First-principles data

ruthenium monosilicide (Pm-3m, #221), sheared along [11-1] on (123), cell otherwise free to relax
functional: RPBE
τ_true(γ = 1.4%): 1.58 GPa
τ_true(γ = 3.5%): 4.01 GPa
τ_true(γ = 7%): 7.98 GPa
τ_true(γ = 10.5%): 11.5 GPa

interstitial-mechanism diffusion of H along the Σ3 (112)/[1-10] symmetric tilt grain boundary of RuAl (CsCl type)
functional: r2SCAN meta-GGA
remark: not checked against measurements
segregation energy relative to the same defect in bulk RuAl (negative = favourable): -0.28 eV

CoH(PF3)4* → CoH(PF3)3* + PF3* on Si-terminated CoSi2(111) with 4.0 CH3 nm⁻² preadsorbed, A = 1.49 nm²
functional: harmonic transition-state theory on RPBE//rev-vdW-DF2
remark: the barrier may be too high, as the path starts above the reactants' lowest state; the layer rearranges into a higher form than its reference, and a lower one may exist; may be too fast, as any rise to the separated fragments isn't counted; the reactant is unbound in this method, so this means little
log10 of the forward rate coefficient in s⁻¹ at 200 °C: -9.1
log10 of the forward rate coefficient in s⁻¹ at 300 °C: -5.1
log10 of the forward rate coefficient in s⁻¹ at 400 °C: -2.3

elementary step AlH(CH3)2* → Al(CH3)2* + H* on Al3Sc(111) (Al/Sc termination, CH3 precoverage 8.6 nm⁻²), A = 1.16 nm²
functional: harmonic transition-state theory on optB88-vdW//rev-vdW-DF2
remark: the same calculation in rev-vdW-DF2 missed its lab check on clean surfaces' barriers
log10 of the forward rate coefficient in s⁻¹ at 200 °C: 0.6
log10 of the forward rate coefficient in s⁻¹ at 300 °C: 2.6
log10 of the forward rate coefficient in s⁻¹ at 400 °C: 3.9
log10 of the backward rate constant in site⁻¹ s⁻¹ at 300 °C and unit coverages: 4.0
log10 γ (reaction probability per gas-phase collision with the surface, no blocking by the layer, 300 °C): -8.4